Crystal, Symmetry, System, Theory, Remark, Formation energy with Fermi level at valence band top (charge +3) [eV], Formation energy with Fermi level at valence band top (charge +2) [eV], Formation energy with Fermi level at valence band top (charge +1) [eV], Formation energy with Fermi level at valence band top (charge 0) [eV]
K3AlP2, P-1, "P vacancy, site 2i at 0.41 0.41 0.96, in the growth that favours it most", r²SCAN+rVV10 with HSE06 band edges, further charges may be stable, -0.77, -0.58, 0.13, 1.49